crystal & symmetry & system & method & remark & result \\
\hline
sphalerite SeZn & - & Cl–N defect pair (Cl$_\text{Se}$–N$_\text{Se}$), charge 0, Cs symmetry, local vibrational mode: the highest of 4, mainly a stretch of Zn-N & PBEsol at r²SCAN's lattice & - & harmonic vibrational frequency (64-site supercell, single k-point) 578 cm^-1 \\
amorphous multicomponent oxide with In, Ga and Zn cations in a mole ratio of 2:3:1 & - & O atom (bonded to 1 In, 1 Ga and 1 Zn; to 2 In, 1 Ga and 1 Zn without the defect; 3.24 Å from the defect) at an O vacancy holding one H (charge -1; as H on metal; the missing O was bonded to 3 In and 1 Ga; nearest metals Ga at 2.0 Å, In at 2.3 Å, In at 2.3 Å, In at 2.4 Å and Ga at 2.8 Å) & r²SCAN & not checked against measurements; a learned potential made the glass; it may ionize in a larger cell; metals trap two of the electrons, and in HSE06 such forms are almost never as stable as charge +1; includes a lasting rearrangement of the glass; without the cell's charged background, about 0.2 eV higher per unit of positive charge; with the core hole its sign may differ & initial-state O 1s binding energy relative to the average for oxygen in the defect-free film -0.72 eV; initial-state contribution to the O 1s binding energy shift, referenced to the same atom with no defect present -0.26 eV \\
amorphous In-Zn oxide (In:Zn = 1:3) & - & Zn atom (bonded to 4 O; 3.69 Å from the defect) at interstitial H (charge +1; as a hydroxyl; nearest metals Zn at 2.4 Å, Zn at 2.4 Å, Zn at 2.6 Å, In at 2.6 Å and In at 2.9 Å) & r²SCAN & not checked against measurements; a learned potential made the glass; without the cell's charged background, about 0.2 eV higher per unit of positive charge; with the core hole its sign may differ & initial-state Zn 1s binding energy relative to the average for zinc in the defect-free film -0.20 eV; initial-state contribution to the Zn 1s binding energy shift, referenced to the same atom with no defect present 0.00 eV \\
the third intermediate in the aqueous cleavage of the Si-N bond of SiF3-NHSiH3 (a cluster model of silicon nitride) by H3PO4 & - & 6 further explicit waters, etchant at 1 mol/L, associative path; at this point: adduct & ωB97M-V/SMD//B3LYP-D4 & - & bond order (Wiberg) of the Si–N linkage to the departing fragment 0.44; central Si atomic charge (IAO) 1.94 e; IAO charge q(N) of the leaving atom -0.93 e \\
N$_{2}$ surface species on a Ni$_{2}$Al$_{3}$(10$\bar{1}$1) slab with aluminum termination & - & - & rev-vdW-DF2 & - & shortest N-Al distance (adsorbate N, surface Al) 1.85 Å; d_N–N of the adsorbed species 1.41 Å \\
beta-N$_{4}$Si$_{3}$ & - & Al–Mg defect pair (Al$_\text{Si}$–Mg$_\text{Si}$), charge 0, spin 1/2, about C1 symmetry, nucleus: Al with 4 N at 1.79 to 1.96 Å, part of the defect, 4.65 Å from the atom with the most spin & PBEsol on HSE06 geometries & - & quadrupole coupling constant C$_{Q}$(²⁷Al) 9.80 MHz; integrated spin magnetization in the atom's Voronoi volume 0.000 electrons \\
extra O atom at an interstitial site near the amorphous HfO$_{2}$/amorphous In$_{3}$GaZn$_{2}$O$_{8}$ interface & - & host: amorphous In$_{3}$GaZn$_{2}$O$_{8}$, depth from interface 2: 4.3 Å, coordination at charge +2: 2 In + 2 Zn, at charge -2: 3 In + 1 Zn & HISS & one site in one model; the defect moves or rebonds away from this site; its depth differs with its charge; the same calculation in HSE06 missed its lab check & (+2/+1) charge transition level above the VBM of amorphous In$_{3}$GaZn$_{2}$O$_{8}$ 1.00 eV \\
single Al adatom on Ir(111) with both in-plane lattice constants reduced by 3% & - & - & transition-state theory on PBEsol with r²SCAN+rVV10's prefactor & not checked against measurements; only a scale, as the barrier is under 3 kT & single-path hopping rate in the most favourable direction at 400 °C 2.2e+11 s⁻¹ \\
reaction Al(Me-amd)(CH3)2* → Al(Me-amd)(CH3)* + CH3* on Al/Cu-terminated θ-CuAl2(101) & - & Me-amd: N,N'-dimethylacetamidinate & harmonic transition-state theory on optB88-vdW//rev-vdW-DF2 & the same calculation in rev-vdW-DF2 missed its lab check on barriers & log₁₀ of the forward rate constant k$_{f}$ (s⁻¹) at 200 °C 9.5; log₁₀ of the forward rate constant k$_{f}$ (s⁻¹) at 300 °C 10.0; log₁₀ of the forward rate constant k$_{f}$ (s⁻¹) at 400 °C 10.4; 300 °C reverse rate constant per site at unit coverages, log10(k/s⁻¹) 7.9; log10 of the reactive uptake coefficient per gas-surface collision at T = 300 °C 0.0 \\
amorphous In-Ga oxide (In:Ga = 1:1) & - & O atom (bonded to 2 In and 1 Ga; 2.69 Å from the defect) at an O vacancy holding one H (charge -1; as H on metal; the missing O was bonded to 2 In and 1 Ga; nearest metals Ga at 1.9 Å, In at 2.3 Å, In at 2.5 Å, In at 3.6 Å and Ga at 3.7 Å) & LAK on r²SCAN geometries & such values missed their lab check; a learned potential made the glass; it may ionize in a larger cell; metals trap two of the electrons, and in HSE06 such forms are almost never as stable as charge +1 & C_Q (e²qQ/h) of ¹⁷O 5.66 MHz \\
defect complex of N_O and H near the interface of amorphous HfO$_{2}$ on amorphous In$_{2}$O$_{3}$ & - & d$_{int}$ = 5.5 Å (in a-In$_{2}$O$_{3}$, from interface #1) & HSE06 & one site in one model; the passivant doesn't stay bonded at the defect; this method missed its lab check & isotropic N-14 hyperfine coupling constant of the atom with the largest spin density, charge state +1 28.2 MHz \\
the aqueous cleavage of the Ti-N bond of TiF3-NHTi(OH)3 (a cluster model of the oxidised surface of a nitride of Ti) by HF with H3O⁺ & - & 3 further explicit waters, etchant at 1 mol/L, its parts already together, an alternative to the lowest path found, a path on which the metal first binds the new group & LC-ωPBE-D3(BJ)/SMD//B3LYP-D4 & this method missed its lab check; the metal has fewer neighbors than in many solids, so may react far more easily than its film; the metal may hold too few waters; ωB97M-V's barriers on metals are below measured ones; forms with a further bridge, which can be much lower, were left out & Gibbs free energy barrier at 25 °C (largest rise from the reactants or any preceding minimum) 49.7 kJ mol⁻¹ \\
monoclinic O$_{2}$Zr & P2$_{1}$/c, no. 14 & substitutional Ni impurity at the Zr site, charge -2, spin 1, about C1 symmetry, nucleus: O with 3 Zr at 2.11 to 2.22 Å and 1 Ni at 2.31 Å, 2.31 Å from the atom with the most spin & DD-PBE0 on HSE06 geometries & - & ¹⁷O Fermi contact term -10.9 MHz; anisotropic ¹⁷O hyperfine coupling constant b (A∥ = a + 2b) -2.51 MHz; ¹⁷O quadrupolar coupling constant C$_{Q}$ -0.77 MHz; integrated spin magnetization in the atom's Voronoi volume 0.022 electrons \\
Ir(CO)(ads) → Ir(ads) + CO(ads) on IrAl(110), mixed Al/Ir termination, Al(CH$_{3}$) precoverage 6.8 nm⁻² & - & slab cell with a surface area of 1.02 nm² & rev-vdW-DF2 & this method missed its lab check on clean surfaces' barriers; the layer rearranges into a higher form than its reference, and a lower one may exist; the barrier may be too high, as the path starts above the reactants' lowest state & reverse barrier height, E$_{b}$,rev, from products at infinite separation on the surface 0.95 eV \\
zinc-blende Si$_{0.5}$Ge$_{0.5}$ & - & substitutional Hg impurity at the Si site, an ordered alloy, charge -1, spin 1/2, about Cs symmetry, nucleus: Si with 4 Ge at 2.40 Å, 5.97 Å from the atom with the most spin, mean of 2 alike & DD-PBE0 on HSE06 geometries & sensitive to the k-mesh & integrated spin magnetization in the atom's Voronoi volume 0.016 electrons \\
bare, unpassivated (100) TiN & - & intact adsorbed TiBr4, adsorption density 0.86 nm⁻² & r²SCAN on r²SCAN+rVV10 geometries & - & work function after adsorption 4.04 eV \\
the aqueous reaction CH3C(O)OOH + [SiF3(SiH2BH3)]⁻ → CH3COOH + [SiF3(OSiH2BH3)]⁻ & - & undissociated molecules at 1 mol/L in pure water, no explicit solvent & LC-ωPBE-D3(BJ)/SMD//B3LYP-D4 & checked against only a few measurements & free energy of reaction ΔG$_{r}$ (T = 25 °C) -520.0 kJ mol⁻¹ \\
gas-phase ion-pair formation e⁻ + As(iPr)3 → As(iPr)2⁻ + iPr⁺ + e⁻ & - & - & PBE0-D3(BJ)//ωB97X-D3(BJ) & not checked against measurements & 0 K thermochemical limit for the reaction 8.84 eV \\
3C-GaP & - & Mg–H defect pair (Mg$_\text{Ga}$–H$_\text{i}$), charge -1, spin 1/2, about Cs symmetry, nucleus: Ga with 4 P at 2.37 to 2.49 Å, with the most spin & r²SCAN on HSE06 geometries & this charge is never the stable one; the isotropic part lacks core polarization; in a test radical the isotropic part was over 25% off the all-electron value & ⁶⁹Ga isotropic hyperfine coupling 1442 MHz; b(⁶⁹Ga) (axial hf term, A∥ = a + 2b) 46.7 MHz \\
TiO$_{2}$(110) (rutile, fluorinated, terminal F: 5.2 nm⁻², bridging F: 5.2 nm⁻²) & - & etch step *TiF + HCl(g) → *TiF-Cl + H (on 1 O) (HCl splitting its H-Cl bond), 1.15 nm² slab cell & r²SCAN+rVV10 & not checked against measurements; sensitive to the slab's thickness; the surface is metastable, as it has a lower form & activation barrier relative to the adsorbed state 1.52 eV; ΔE$_{TS}$ (relative to the separated reactants) 1.30 eV; E$_{b}$,rev 0.22 eV; largest cumulative energy rise between any state and a later one on the reaction pathway 1.52 eV \\
CH$_{2}$CO* → CH$_{2}$* + CO* over RhSi(011) in the MnP structure type (b < a < c), Si-terminated, carrying 15.2 Si/nm² & - & slab cell with a surface area of 1.58 nm² & RPBE//rev-vdW-DF2 & an adsorbed state may be short-lived; the surface itself rearranges & reverse barrier height, E$_{b}$,rev, from products at infinite separation on the surface 1.23 eV \\
a-InGaZnO$_{4}$ model prepared by cooling at 270 K/ps & - & O atom (of a hydroxyl; neighbours In at 2.15 Å (which has 5 O), In at 2.19 Å (6 O); H at 0.972 Å; 0.97 Å from the defect) at interstitial H (charge +1; as a hydroxyl; nearest metals Zn at 2.6 Å, In at 2.6 Å, In at 2.7 Å, Ga at 3.4 Å and Ga at 3.4 Å), broadening = 1 eV, energy calibrated to expt. ZnO peak & LAK with a full core hole on r²SCAN geometries & such values missed their lab check; a learned potential made the glass & O K-edge XANES onset energy at σ = 0.25 Mb 533.44 eV; O K-edge XAS centroid (528–548 eV) 538.88 eV; energy position of peak 1 of 3 in the O K-edge X-ray absorption near-edge structure 535.3 eV; E$_{peak}$ (O K-edge XAS, 2nd of 3 peaks) 537.8 eV; photon energy at the 3rd of 3 O K-edge absorption maxima 540.8 eV \\
Hf at the coincidence interface of Mo(110) with bcc Ta(110) & - & one solute atom per 0.63 nm², matched at 9:8 surface cells, rotated by 19.5°, Ta strained by 1.1% and 1.1% & r²SCAN & not checked against measurements; an idealized interface, with no sites tried inside the Ta; an atom of the conductor has entered the other material & segregation energy at the most stable site, relative to a substitutional site in bulk Mo (negative = favorable segregation) 0.15 eV \\
reaction Rh(cod)(Cp)* → Rh(Cp)* + cod* on Rh(211) precovered with 11.2 H per nm² & - & 1.78 nm² cell, cod: 1,5-cyclooctadiene & optB88-vdW//rev-vdW-DF2 & the same calculation in rev-vdW-DF2 missed its lab check on clean surfaces' barriers; DFT didn't follow the whole path; the clean surface's value is doubtful & ΔE$_{TS}$ relative to the clean surface (gas-phase reference for both) 2.20 eV \\